First-principles data

Calculations on triclinic ordered Pt5Si0.5Ge0.5 (P-1, No. 2) with HSE06 hybrid DFT (remark: doubtful: the cell and its end members may not have kept one structure) yield an energy of mixing from Pt5Ge and Pt5Si in the C2/m structure of 2.770 meV/atom.